Simulation summary

r²SCAN+U+rVV10 and PBEsol+U gives Rb3Ti2Br9 in Cmc21 (remark: has imaginary modes) a largest ωLO among the polar modes of 304 cm-1.

r2SCAN meta-GGA predicts that triclinic Ba₂Zn₇F₁₈ in P1̄ has a largest ωLO among the polar modes of 525 cm-1.

r²SCAN and r²SCAN+rVV10 predicts that orthorhombic Rb₂AgI₃ in Pnma has a largest ωLO among the polar modes of 121 cm-1.

r²SCAN and r²SCAN+rVV10 predicts that monoclinic PdSiS₃ in C2/m has a largest ωLO among the polar modes of 582 cm-1.

r2SCAN meta-GGA gives cubic SnS₂ in Fd3̄m a largest ωLO among the polar modes of 336 cm-1.

r²SCAN+U and HSE06 gives monoclinic Cs₂Mn(SO₄)F₃ in P2₁/c a largest ωLO among the polar modes of 1234 cm-1.

r²SCAN+U and HSE06 predicts that rhombohedral ZnNiO₂ in R3̄m has a largest ωLO among the polar modes of 578 cm-1.

r²SCAN and HSE06 predicts that rhombohedral MgSbF₆ in R3̄ has a largest ωLO among the polar modes of 574 cm-1.

r2SCAN meta-GGA gives tetragonal Zn₃BeO₄ in I4̄2m a largest ωLO among the polar modes of 789 cm-1.

r²SCAN+U and HSE06 predicts that monoclinic Mn₄SnO₈ in C2/m has a largest ωLO among the polar modes of 745 cm-1.

r²SCAN and r²SCAN+rVV10 gives tetragonal AgAlGeTe₄ in I4̄ a largest ωLO among the polar modes of 324 cm-1.

r2SCAN meta-GGA predicts that rhombohedral LaAlO₃ in R3̄c has a largest ωLO among the polar modes of 729 cm-1.

r²SCAN and HSE06 predicts that tetragonal Ba₂CuIrO₆ in I4/m has a largest ωLO among the polar modes of 709 cm-1.

r²SCAN+U and HSE06 gives monoclinic Ca₂CrTaO₆ in C2/m a largest ωLO among the polar modes of 807 cm-1.

r2SCAN meta-GGA predicts that tetragonal Sr₂MgWO₆ in I4/m has a largest ωLO among the polar modes of 766 cm-1.

r2SCAN meta-GGA gives monoclinic ZnBeSe₂ in Cm a largest ωLO among the polar modes of 542 cm-1.

r²SCAN and PBEsol+U predicts that tetragonal BaNd₂MnS₅ in I4/mcm has a largest ωLO among the polar modes of 406 cm-1.

r²SCAN and r²SCAN+rVV10 gives hexagonal K₆InTe₄Cl in P6₃mc a largest ωLO among the polar modes of 189 cm-1.

r²SCAN and r²SCAN+rVV10 predicts that monoclinic Ba₂SnTe₂S₂ in P2₁/m has a largest ωLO among the polar modes of 359 cm-1.

r²SCAN and r²SCAN+rVV10 gives orthorhombic Ba₅Sb₄ in Cmce a largest ωLO among the polar modes of 134 cm-1.

r²SCAN+U and HSE06 gives rhombohedral MnWF₆ in R3̄ a largest ωLO among the polar modes of 630 cm-1.

r²SCAN and r²SCAN+rVV10 predicts that rhombohedral ordered BaSe₀.₇₅S₀.₂₅ in R3̄m has a largest ωLO among the polar modes of 234 cm-1.

r2SCAN meta-GGA predicts that double perovskite Ba₂ScNbO₆ in Fm3̄m has a largest ωLO among the polar modes of 698 cm-1.

r2SCAN meta-GGA gives melilite-type Na₂LiBe₂F₇ a largest ωLO among the polar modes of 1026 cm-1.

r²SCAN and PBEsol+U predicts that monoclinic Ag₂Cr₂SnS₆ in C2/m has a largest ωLO among the polar modes of 405 cm-1.

r²SCAN+U and HSE06 predicts that Er2V2O7 in Fd-3m has a largest ωLO among the polar modes of 743 cm-1.

r2SCAN meta-GGA gives bertrandite Be₄Si₂O₇(OH)₂ a largest ωLO among the polar modes of 3734 cm-1.

r²SCAN and r²SCAN+rVV10 predicts that rhombohedral ordered Cd₀.₅Zn₀.₅Te₀.₅Se₀.₅ in R3m has a largest ωLO among the polar modes of 230 cm-1.

r2SCAN meta-GGA predicts that LiBaH3 in Pm-3m has a largest ωLO among the polar modes of 992 cm-1.

r2SCAN meta-GGA gives Nd4O4Se3 in Amm2 a largest ωLO among the polar modes of 524 cm-1.

r²SCAN+U and PBEsol+U predicts that tetragonal Ca₃Mn₂O₇ has a largest ωLO among the polar modes of 805 cm-1.

r2SCAN meta-GGA gives MgSiP2 in Pna21 a largest ωLO among the polar modes of 532 cm-1.